Computed values

formula; symmetry; case; theory; phonon frequency below which 50% of the heat is carried for a grain size of 100 nm [cm^-1]; phonon frequency below which 90% of the heat is carried for a grain size of 100 nm [cm^-1]
Cu₃Sr₂O₄Br₂; I4/mmm, tetragonal; at 300 kelvin; r²SCAN; 85; 287
Ca₆SeS₅; C2/m, monoclinic; at 600 kelvin; r²SCAN; 93; 202
MoV₂F₈; C2/m, monoclinic; at 300 kelvin; r2SCAN+U; 77; 260
ZrSc₂MnS₆; R3, rhombohedral; at 600 kelvin; r²SCAN; 60; 166
Mg2SeS; R-3m; at 300 K; r²SCAN; 107; 239
GaInMg₃O₆; R3m, rhombohedral; at 600 kelvin; r²SCAN; 132; 326
La₃BO₃N₂; Pnma, orthorhombic; at 300 kelvin; r²SCAN; 71; 269
SmOBr; P4/nmm, tetragonal; at 600 kelvin; r2SCAN+rVV10; 76; 428